First-principles data

| compound | symmetry | functional | result |
|---|---|---|---|
| monoclinic Sn4Li3Pt | P2/m, no. 10 | DFT-PBEsol | volume per atom 21.3 A^3/atom |
| trigonal Al3Ga3As2PSb3 | P31c, no. 159 | PET-OMat-S+D3(BJ) (machine-learned potential) | Hill shear modulus 31.93 GPa; E_VRH 81.56 GPa; maximum phonon frequency at Γ (simulation cell) 376.4 cm-1; energy relative to the P31m ordering with 67% unlike pairs 1.046 meV atom⁻¹; isotropic Poisson ratio (VRH) 0.277; Vickers hardness (empirical model) 4.821 GPa |